## Li$_2$PbGeSe$_4$ (I$\bar{4}$2m, No. 121)
rev-vdW-DF2 results
bulk modulus: 37 GPa